Simulation summary

crystal & system & method & remark & ¹⁷O C_Q [MHz] \\
\hline
InGaZnO4 with an amorphous structure & O atom (bonded to 2 Ga and 1 Zn; 1.91 Å from the defect) at interstitial H (charge +1; as a hydroxyl; nearest metals In at 2.6 Å, Ga at 2.7 Å, Zn at 2.7 Å, Zn at 2.8 Å and Ga at 3.0 Å) & LAK on r²SCAN geometries & such values missed their lab check; a learned potential made the glass & 4.15 \\